When the (010) surface of TlF3 in Pnma (3.5 Å film) is calculated with PBEsol, the EA is 6.98 eV.

When the (101) facet of cassiterite (tin dioxide) (d_slab = 5.3 Å) is calculated with HSE06, the EA is 6.00 eV. Experimentally, SnO2 (P42/mnm) has an electron affinity of 4.8 eV.